Relaxed structures from a DFT study of SiBr3N(CH3)2 adsorbed on Mo/Si-terminated tetragonal MoSi2(110)

They can include metastable forms and reference structures, such as a clean host or a free molecule. Learned potentials proposed many of the starting structures, and made any amorphous part.

A slab (Br3C2H6Mo28NSi57), relaxed in rev-vdW-DF2 with the first 42 atoms held:
97
Lattice="12.0174 0 0 -6.0044 10.4182 0 0 0 27.5" pbc="T T F"
Si 10.746 0.245 6
Mo 8.155 0.744 6
Si 5.564 1.243 6
Si 3.021 1.733 6
Mo 0.43 2.232 6
Si 9.857 2.732 6
Si 7.314 3.222 6
Mo 4.723 3.721 6
Si 2.132 4.22 6
Si -0.411 4.71 6
Mo -3.002 5.209 6
Si 6.424 5.708 6
Si 3.881 6.198 6
Mo 1.29 6.697 6
Si -1.301 7.197 6
Si -3.844 7.686 6
Mo 5.583 8.186 6
Si 2.992 8.685 6
Si 0.449 9.175 6
Mo -2.142 9.674 6
Si -4.733 10.173 6
Mo 0 0 8.273
Si 9.426 0.499 8.273
Si 6.884 0.989 8.273
Mo 4.293 1.488 8.273
Si 1.702 1.988 8.273
Si -0.841 2.477 8.273
Mo 8.585 2.977 8.273
Si 5.994 3.476 8.273
Si 3.451 3.966 8.273
Mo 0.86 4.465 8.273
Si -1.731 4.964 8.273
Si 7.744 5.454 8.273
Mo 5.153 5.953 8.273
Si 2.562 6.452 8.273
Si 0.019 6.942 8.273
Mo -2.572 7.441 8.273
Si 6.854 7.941 8.273
Si 4.312 8.431 8.273
Mo 1.721 8.93 8.273
Si -0.871 9.429 8.273
Si -3.413 9.919 8.273
Mo 8.158 0.749 10.517
Mo 0.439 2.234 10.507
Mo 4.724 3.735 10.523
Mo 1.289 6.697 10.513
Mo 5.58 8.178 10.512
Mo -2.138 9.659 10.53
Si 10.748 0.247 10.562
Si 5.569 1.243 10.559
Si 3.025 1.736 10.563
Si 9.859 2.724 10.574
Si 7.312 3.223 10.576
Si 2.136 4.221 10.568
Si -0.405 4.708 10.552
Mo 9.011 5.214 10.556
Si 6.418 5.709 10.59
Si 3.869 6.202 10.567
Si -1.304 7.2 10.589
Si -3.83 7.678 10.588
Si 2.993 8.685 10.557
Si 0.446 9.177 10.57
Si -4.728 10.172 10.557
Mo 4.304 1.499 12.706
Mo 0.858 4.462 12.713
Mo 1.728 8.933 12.707
Mo -5.996 10.408 12.709
Si 9.411 0.473 12.815
Si 6.908 0.968 12.821
Si 1.685 1.992 12.825
Si -0.796 2.461 12.801
Mo 8.609 2.941 12.763
Si 5.974 3.469 12.807
Si 3.472 3.956 12.824
Si -1.712 4.973 12.765
Mo 5.13 5.967 12.77
Si 2.526 6.449 12.831
Si 0.07 6.947 12.821
Mo -2.583 7.451 12.848
Si 6.838 7.961 12.756
Si 4.327 8.471 12.799
Si -0.898 9.445 12.843
Si -3.384 9.951 12.808
Si 7.702 5.411 12.977
N -2.794 7.22 15.222
Br 9.016 3.341 15.379
Si 8.044 5.756 15.364
Br 5.432 6.305 15.394
H -1.041 6.022 15.501
H -4.363 8.657 15.474
H -0.8 7.784 15.696
H -2.705 9.286 15.705
C -1.489 6.946 15.892
C -3.371 8.428 15.886
H -1.628 6.843 16.98
H -3.465 8.263 16.972
Br 7.897 5.6 17.683

A slab (Br3C2H6Mo28NSi57), relaxed in rev-vdW-DF2 with the first 42 atoms held:
97
Lattice="12.0174 0 0 -6.0044 10.4182 0 0 0 27.5" pbc="T T F"
Si 10.746 0.245 6
Mo 8.155 0.744 6
Si 5.564 1.243 6
Si 3.021 1.733 6
Mo 0.43 2.232 6
Si 9.857 2.732 6
Si 7.314 3.222 6
Mo 4.723 3.721 6
Si 2.132 4.22 6
Si -0.411 4.71 6
Mo -3.002 5.209 6
Si 6.424 5.708 6
Si 3.881 6.198 6
Mo 1.29 6.697 6
Si -1.301 7.197 6
Si -3.844 7.686 6
Mo 5.583 8.186 6
Si 2.992 8.685 6
Si 0.449 9.175 6
Mo -2.142 9.674 6
Si -4.733 10.173 6
Mo 0 0 8.273
Si 9.426 0.499 8.273
Si 6.884 0.989 8.273
Mo 4.293 1.488 8.273
Si 1.702 1.988 8.273
Si -0.841 2.477 8.273
Mo 8.585 2.977 8.273
Si 5.994 3.476 8.273
Si 3.451 3.966 8.273
Mo 0.86 4.465 8.273
Si -1.731 4.964 8.273
Si 7.744 5.454 8.273
Mo 5.153 5.953 8.273
Si 2.562 6.452 8.273
Si 0.019 6.942 8.273
Mo -2.572 7.441 8.273
Si 6.854 7.941 8.273
Si 4.312 8.431 8.273
Mo 1.721 8.93 8.273
Si -0.871 9.429 8.273
Si -3.413 9.919 8.273
Mo 8.149 0.743 10.547
Mo 0.432 2.219 10.518
Mo 4.719 3.72 10.511
Mo 9.009 5.203 10.521
Mo 1.289 6.706 10.517
Mo 5.585 8.197 10.526
Mo -2.144 9.677 10.512
Si 10.742 0.246 10.609
Si 5.564 1.244 10.563
Si 3.023 1.733 10.568
Si 9.848 2.722 10.578
Si 7.307 3.223 10.572
Si 2.133 4.22 10.556
Si -0.413 4.708 10.55
Si 6.424 5.708 10.569
Si 3.879 6.199 10.56
Si -1.3 7.198 10.563
Si -3.846 7.688 10.563
Si 2.987 8.694 10.581
Si 0.442 9.174 10.572
Si -4.728 10.172 10.572
Mo 4.304 1.495 12.722
Mo 0.856 4.457 12.699
Mo 5.145 5.96 12.715
Mo -2.577 7.439 12.71
Mo 0.023 0.004 12.781
Si 6.913 0.991 12.809
Si 1.702 2.013 12.809
Si -0.815 2.49 12.769
Mo 8.598 3.002 12.769
Si 5.967 3.491 12.812
Si 3.472 3.962 12.822
Si -1.735 4.999 12.802
Si 7.768 5.474 12.824
Si 2.538 6.411 12.803
Si 0.029 6.904 12.809
Si 6.835 7.917 12.822
Si 4.33 8.428 12.791
Mo 1.702 8.893 12.777
Si -0.913 9.428 12.811
Si -3.381 9.923 12.827
Si 9.401 0.475 13.094
Br 8.961 2.99 15.439
Br 1.792 8.792 15.408
Br -0.025 0.185 15.493
Si 9.563 0.575 15.6
N 9.388 0.466 17.326
H 7.66 1.702 17.402
H 4.899 9.421 17.61
C 8.148 0.903 17.971
H 7.436 0.063 18.073
C 3.979 9.782 18.082
H 3.277 8.932 18.171
H 8.377 1.287 18.979
H 4.226 10.132 19.099

A slab (Br3C2H6Mo28NSi57), relaxed in rev-vdW-DF2 with the first 42 atoms held:
97
Lattice="12.0174 0 0 -6.0044 10.4182 0 0 0 27.5" pbc="T T F"
Si 10.746 0.245 6
Mo 8.155 0.744 6
Si 5.564 1.243 6
Si 3.021 1.733 6
Mo 0.43 2.232 6
Si 9.857 2.732 6
Si 7.314 3.222 6
Mo 4.723 3.721 6
Si 2.132 4.22 6
Si -0.411 4.71 6
Mo -3.002 5.209 6
Si 6.424 5.708 6
Si 3.881 6.198 6
Mo 1.29 6.697 6
Si -1.301 7.197 6
Si -3.844 7.686 6
Mo 5.583 8.186 6
Si 2.992 8.685 6
Si 0.449 9.175 6
Mo -2.142 9.674 6
Si -4.733 10.173 6
Mo 0 0 8.273
Si 9.426 0.499 8.273
Si 6.884 0.989 8.273
Mo 4.293 1.488 8.273
Si 1.702 1.988 8.273
Si -0.841 2.477 8.273
Mo 8.585 2.977 8.273
Si 5.994 3.476 8.273
Si 3.451 3.966 8.273
Mo 0.86 4.465 8.273
Si -1.731 4.964 8.273
Si 7.744 5.454 8.273
Mo 5.153 5.953 8.273
Si 2.562 6.452 8.273
Si 0.019 6.942 8.273
Mo -2.572 7.441 8.273
Si 6.854 7.941 8.273
Si 4.312 8.431 8.273
Mo 1.721 8.93 8.273
Si -0.871 9.429 8.273
Si -3.413 9.919 8.273
Mo 8.161 0.745 10.509
Mo 0.431 2.248 10.526
Mo 4.728 3.718 10.548
Mo -3.001 5.206 10.513
Mo 1.287 6.688 10.517
Mo 5.584 8.177 10.522
Mo -2.137 9.679 10.517
Si 10.747 0.247 10.56
Si 5.571 1.24 10.57
Si 3.027 1.74 10.582
Si 9.857 2.733 10.571
Si 7.315 3.221 10.564
Si 2.136 4.219 10.608
Si -0.416 4.712 10.572
Si 6.431 5.707 10.573
Si 3.889 6.187 10.577
Si -1.301 7.194 10.559
Si -3.847 7.685 10.566
Si 2.994 8.685 10.557
Si 0.45 9.176 10.562
Si -4.731 10.175 10.554
Mo 0.008 0.008 12.705
Mo 8.576 2.972 12.724
Mo -2.569 7.444 12.708
Mo 1.724 8.923 12.71
Si 9.404 0.504 12.823
Si 6.916 0.978 12.8
Mo 4.297 1.449 12.773
Si 1.681 1.985 12.793
Si -0.832 2.459 12.823
Si 5.968 3.488 12.809
Mo 0.842 4.478 12.781
Si -1.762 4.963 12.826
Si 7.78 5.456 12.821
Mo 5.149 5.984 12.773
Si 2.545 6.467 12.766
Si 0.033 6.973 12.806
Si 6.833 7.968 12.826
Si 4.333 8.475 12.803
Si -0.891 9.392 12.81
Si -3.406 9.882 12.803
Si 3.47 3.942 13.092
Br 4.172 1.396 15.4
Br 4.795 6.133 15.438
Br 0.954 4.632 15.497
Si 3.353 4.106 15.595
N 3.49 3.932 17.318
H 5.558 4.424 17.365
H 1.541 3.142 17.62
C 4.811 3.873 17.948
H 5.156 2.827 18.05
C 2.532 3.136 18.086
H 2.867 2.085 18.177
H 4.758 4.322 18.953
H 2.44 3.559 19.1

A slab (Br3C2H6Mo28NSi57), relaxed in rev-vdW-DF2 with the first 42 atoms held:
97
Lattice="12.0174 0 0 -6.0044 10.4182 0 0 0 27.5" pbc="T T F"
Si 10.746 0.245 6
Mo 8.155 0.744 6
Si 5.564 1.243 6
Si 3.021 1.733 6
Mo 0.43 2.232 6
Si 9.857 2.732 6
Si 7.314 3.222 6
Mo 4.723 3.721 6
Si 2.132 4.22 6
Si -0.411 4.71 6
Mo -3.002 5.209 6
Si 6.424 5.708 6
Si 3.881 6.198 6
Mo 1.29 6.697 6
Si -1.301 7.197 6
Si -3.844 7.686 6
Mo 5.583 8.186 6
Si 2.992 8.685 6
Si 0.449 9.175 6
Mo -2.142 9.674 6
Si -4.733 10.173 6
Mo 0 0 8.273
Si 9.426 0.499 8.273
Si 6.884 0.989 8.273
Mo 4.293 1.488 8.273
Si 1.702 1.988 8.273
Si -0.841 2.477 8.273
Mo 8.585 2.977 8.273
Si 5.994 3.476 8.273
Si 3.451 3.966 8.273
Mo 0.86 4.465 8.273
Si -1.731 4.964 8.273
Si 7.744 5.454 8.273
Mo 5.153 5.953 8.273
Si 2.562 6.452 8.273
Si 0.019 6.942 8.273
Mo -2.572 7.441 8.273
Si 6.854 7.941 8.273
Si 4.312 8.431 8.273
Mo 1.721 8.93 8.273
Si -0.871 9.429 8.273
Si -3.413 9.919 8.273
Mo 8.158 0.741 10.515
Mo 0.423 2.218 10.521
Mo 4.725 3.713 10.516
Mo -2.996 5.212 10.518
Si 6.423 5.708 10.548
Mo 1.294 6.701 10.509
Mo 5.581 8.206 10.522
Mo -2.135 9.673 10.549
Si 10.744 0.247 10.586
Si 5.575 1.242 10.567
Si 3.03 1.726 10.576
Si 9.855 2.729 10.559
Si 7.309 3.219 10.567
Si 2.131 4.223 10.553
Si -0.414 4.713 10.566
Si 3.879 6.2 10.557
Si -1.29 7.194 10.565
Si -3.835 7.69 10.577
Si 2.989 8.687 10.567
Si 0.447 9.176 10.57
Si -4.735 10.174 10.624
Mo 8.586 2.976 12.711
Mo 0.863 4.467 12.705
Mo 5.153 5.959 12.696
Mo 1.71 8.928 12.726
Mo 12.013 0.004 12.844
Si 9.396 0.497 12.835
Si 6.907 0.992 12.817
Mo 4.285 1.526 12.766
Si 1.678 2.015 12.772
Si -0.829 2.506 12.801
Si 5.97 3.505 12.826
Si 3.465 4.01 12.791
Si -1.757 4.941 12.831
Si 7.741 5.412 12.795
Si 2.536 6.461 12.822
Si 0.033 6.938 12.808
Mo -2.592 7.409 12.761
Si 6.824 7.923 12.774
Si 4.315 8.414 12.803
Si -0.899 9.434 12.839
Si -3.371 9.912 13.003
N -5.758 10.378 15.255
Br 3.634 1.724 15.36
Br -3.24 7.471 15.357
Si -3.922 10.022 15.376
H 0.493 2.072 15.527
H 5.695 8.331 15.543
H 10.839 1.466 15.716
H 4.374 9.523 15.723
C -0.117 1.248 15.918
C 5.439 9.326 15.927
H 0.032 1.172 17.008
H 5.606 9.349 17.016
Br -3.662 9.966 17.682

A slab (Br3C2H6Mo28NSi57), relaxed in rev-vdW-DF2 with the first 42 atoms held:
97
Lattice="12.0174 0 0 -6.0044 10.4182 0 0 0 27.5" pbc="T T F"
Si 10.746 0.245 6
Mo 8.155 0.744 6
Si 5.564 1.243 6
Si 3.021 1.733 6
Mo 0.43 2.232 6
Si 9.857 2.732 6
Si 7.314 3.222 6
Mo 4.723 3.721 6
Si 2.132 4.22 6
Si -0.411 4.71 6
Mo -3.002 5.209 6
Si 6.424 5.708 6
Si 3.881 6.198 6
Mo 1.29 6.697 6
Si -1.301 7.197 6
Si -3.844 7.686 6
Mo 5.583 8.186 6
Si 2.992 8.685 6
Si 0.449 9.175 6
Mo -2.142 9.674 6
Si -4.733 10.173 6
Mo 0 0 8.273
Si 9.426 0.499 8.273
Si 6.884 0.989 8.273
Mo 4.293 1.488 8.273
Si 1.702 1.988 8.273
Si -0.841 2.477 8.273
Mo 8.585 2.977 8.273
Si 5.994 3.476 8.273
Si 3.451 3.966 8.273
Mo 0.86 4.465 8.273
Si -1.731 4.964 8.273
Si 7.744 5.454 8.273
Mo 5.153 5.953 8.273
Si 2.562 6.452 8.273
Si 0.019 6.942 8.273
Mo -2.572 7.441 8.273
Si 6.854 7.941 8.273
Si 4.312 8.431 8.273
Mo 1.721 8.93 8.273
Si -0.871 9.429 8.273
Si -3.413 9.919 8.273
Mo 8.153 0.758 10.518
Mo 0.436 2.233 10.547
Mo 4.725 3.718 10.512
Mo 9.013 5.197 10.526
Mo 1.292 6.689 10.517
Mo 5.589 8.192 10.521
Mo -2.138 9.674 10.511
Si 10.755 0.254 10.578
Si 5.563 1.243 10.568
Si 3.021 1.732 10.563
Si 9.861 2.731 10.609
Si 7.309 3.223 10.572
Si 2.139 4.22 10.572
Si -0.406 4.701 10.581
Si 6.427 5.707 10.563
Si 3.88 6.197 10.563
Si -1.298 7.196 10.56
Si -3.843 7.687 10.569
Si 2.993 8.687 10.55
Si 0.448 9.175 10.556
Si -4.726 10.171 10.572
Mo 4.281 1.482 12.722
Mo 5.158 5.956 12.71
Mo -2.564 7.435 12.715
Mo 1.725 8.938 12.699
Si 9.401 0.487 12.769
Si 6.883 0.964 12.81
Si 1.672 1.986 12.809
Mo 8.563 2.972 12.782
Si 5.962 3.472 12.828
Si 3.494 3.967 12.811
Mo 0.878 4.502 12.777
Si -1.749 4.966 12.791
Si 7.764 5.478 12.822
Si 2.552 6.49 12.809
Si 0.043 6.984 12.802
Si 6.83 7.92 12.824
Si 4.315 8.395 12.801
Si -0.891 9.433 12.822
Si -3.386 9.904 12.812
Mo 6 10.391 12.769
Si -0.814 2.501 13.094
Br 0.78 4.61 15.408
Br 5.63 10.4 15.436
Br 8.614 2.796 15.496
Si -0.978 2.4 15.599
N -0.794 2.503 17.324
H 0.946 1.281 17.376
H 9.697 3.95 17.632
C 0.455 2.071 17.956
H 1.161 2.916 18.06
C -1.391 3.595 18.092
H -0.696 4.452 18.178
H 0.237 1.676 18.962
H -1.623 3.238 19.109
